Simulation summary

H-covered silicon (001) surface with 2×1 periodicity, apart from the reaction site, containing one Sb atom in the nearest like top-layer site not bonded to the reaction site, reaction SiHCl3(g) → SiHCl2* + Cl* (dissociative adsorption) at the two atoms of one dimer (bare Si and bare Si), no H on Sb, 2.36 nm² cell; r²SCAN+rVV10 (remark: not checked against measurements); binding energy before reaction (negative if bound) -0.39 eV; ΔE_rxn from the separated reactants to the product -2.44 eV